Calculations on TiNb2 [Fd-3m] with r²SCAN yield a crystal density of 6.937 g cm⁻³, a mean nearest-neighbour (NN) spacing of 2.860 Å, an a of 7.649 Å and an average Nb-site bond length (6 nearest neighbors) of 2.704 Å.